Task: estimate the DFT-PBEsol result for Zr5GaSn3 (space group P63/mcm).
Answer: net spin moment 0.00 μ_B/atom

Q: What does r2SCAN+rVV10 give for SmGaSb2 (space group C2221)?
A: The elastic shear modulus is 40 GPa and the Young's modulus of elasticity is 101 GPa.

Task: estimate the DFT-r2SCAN result for La2Sn2O7 (space group P21/c) (remark: with most of the surface rearranged).
Answer: elongation of the Wulff shape 1.06, equilibrium morphology flatness 1.107, dominant facet family's share of the equilibrium crystal shape (ECS) area 23 %, average surface energy γ_avg of the Wulff particle 0.84 J m-2, formation energy of a 5-nanometer particle -2.516 eV atom⁻¹ and equilibrium crystal shape (ECS) sphericity Ψ 0.94

Q: What does DFT-r2SCAN give for Y2CoSi2 (space group C2/m)?
A: The bulk elastic modulus is 99 GPa.

Task: estimate the r2SCAN+rVV10 result for Mg2Al2O5 (space group Ima2).
Answer: net spin moment 0.00 μ_B/atom

Task: estimate the DFT-r2SCAN result for a Fe6Ga2Al(001) slab (space group C2/m).
Answer: surface energy per unit area 1.71 J m-2

Q: What does DFT-r2SCAN give for Hf5GaSb3 (space group P63/mcm)?
A: The volume per atom is 20.4 Å^3/atom.

Task: estimate the r2SCAN, against HSE06's band edges result for Sb replacing Ti (Sb_Ti) in Pb2ZrTiO6 (space group I4mm).
Answer: donor level below the CBM 0.34 eV, acceptor transition level relative to the valence band maximum 3.06 eV and deepest defect transition level, from the nearer of the VBM and CBM 0.34 eV

Task: estimate the DFT-r2SCAN result for PtAuAsS2 (space group Cmc21).
Answer: crystal density 8.84 g/cm3, signed distance to the hull of all other phases (positive above) 55 meV/atom and cohesive energy 3.89 eV atom⁻¹

Experiment gives PdTe (P63/mmc) a formation enthalpy of -39 kJ/mol, or -0.2 eV/atom (298 K).
Q: What does DFT-r2SCAN give for PdTe (space group P42/m)?
A: The E_f is -0.32 eV atom⁻¹.

Q: What does r2SCAN+rVV10 give for NaTl3S2 (space group Pmc21)?
A: The net spin moment is 0.00 μ_B/atom.

Task: estimate the DFT-r2SCAN result for Mn2C (space group Pnnm).
Answer: net spin moment 1.77 μ_B/atom

Q: What does DFT-HSE06 give for Cu2InSe2S (space group P-3m1)?
A: The theoretical bandgap energy is 0.00 eV.

Task: estimate the DFT-r2SCAN result for Rb2Ga2B2P4O16(OH)2 (space group P-1).
Answer: bulk elastic modulus 77 GPa

Task: estimate the DFT-r2SCAN result for Mn4RhS8 (space group C2/m).
Answer: net spin moment 0.00 μ_B/atom

Q: What does HSE06+D3 give for Ge2P2Se5 (space group P-3m1)?
A: The net spin moment is 0.00 μ_B/atom.